Computed values

At the LC-ωPBE-D3(BJ)/SMD//B3LYP-D4 level, Si nitride Si-N bond cleavage by HF2⁻ (Si(NH2)(OH)2-NHSiH3 cluster, aqueous phase) (3 added explicit waters, c(etchant) = 1 mol/L, along the associative path) (remark: this method missed its lab check) shows a ΔG_RC relative to isolated reactants (T = 25 °C) of 6.7 kJ/mol, a ΔG‡(TS1) vs. separated reactants (Si–F formation, 25 °C) of 31.4 kJ/mol, a ΔG of the first intermediate (adduct) vs. separated reactants at 25 °C of -28.0 kJ/mol, a ΔG(IM2) relative to isolated reactants (adduct, T = 25 °C) of 29.9 kJ/mol, a ΔG(separated reactants → adduct IM3) at 25 °C of 10.2 kJ/mol and a Gibbs free energy of the fourth transition state (Si-N bond cleavage) relative to the separated reactants at 25 °C of 22.3 kJ/mol.
At the LC-ωPBE-D3(BJ)/SMD//B3LYP-D4 level, HF attack on a Ge(OH)3-OSi(OH)3 cluster representing oxidized SiGe with Ge–O bond rupture in aqueous medium (3 added explicit waters, c(etchant) = 1 mol/L, along the associative path) (remark: this method missed its lab check) shows a ΔG_RC relative to isolated reactants (T = 25 °C) of 13.0 kJ/mol, a ΔG‡(TS1) vs. separated reactants (Ge–F formation, 25 °C) of 33.2 kJ/mol, a ΔG of the first intermediate (adduct) vs. separated reactants at 25 °C of 16.3 kJ/mol, a relative Gibbs energy of TS2 (hydrogen transfer, 25 °C, separated reactants as zero) of 19.5 kJ/mol, a ΔG(IM2) relative to isolated reactants (adduct, T = 25 °C) of 19.0 kJ/mol and a ΔG(separated reactants → Ge-O cleavage TS3) at 25 °C of 28.3 kJ/mol.
According to DLPNO-CCSD(T)/CBS//B3LYP-D4 plus ωB97M-V/SMD solvation, Si-C bond breaking by HF2⁻ in the water-solvated Si(OH)F2-CH3 cluster model of a low-permittivity organosilicate (3 added explicit waters, c(etchant) = 1 mol/L, along the associative path) (remark: this method missed its lab check) has a ΔG_RC relative to isolated reactants (T = 25 °C) of 25.1 kJ/mol, a ΔG‡(TS1) vs. separated reactants (Si–F formation, 25 °C) of 33.3 kJ/mol, a ΔG of the first intermediate (adduct) vs. separated reactants at 25 °C of 16.8 kJ/mol, a Gibbs free energy of TS2 (Si–F bond formation with H transfer) relative to the separated reactants at 25 °C of 80.1 kJ/mol, a ΔG(IM2) relative to isolated reactants (adduct, T = 25 °C) of 78.2 kJ/mol and a ΔG(separated reactants → TS3) at 25 °C with 3 H transfers in TS3 of 88.5 kJ/mol.
At the ωB97M-V/SMD//B3LYP-D4 level, the aqueous cleavage of the Ge-O bond of GeH3-OH by F⁻ (3 further explicit waters, etchant at 1 mol/L, associative path) (remark: this method missed its lab check) shows a ΔG_RC relative to isolated reactants (T = 25 °C) of 28.3 kJ/mol, a G_rel of the intermediate (adduct, 25 °C, separated reactants as reference) of 39.5 kJ/mol and a ΔG of the product complex vs. separated reactants (25 °C) of 39.8 kJ/mol.